First-principles data

Crystal, Symmetry, System, Method, Remark, Result
AlGaInScS6, Cm, -, PBEsol, -, mass per unit volume 3.506 g/cm^3; mean nearest-neighbour (NN) spacing 2.370 Å; cell parameter a 13.07 Å; lattice parameter b 3.621 Å; unit cell dimension c 9.825 Å; lattice angle β of the conventional cell 113.9 °
MnCdSSe(11-20), R3m, film 3.8 angstroms in thickness, LDA, not the ground state, maximum atom-resolved spin moment 4.594 μ_B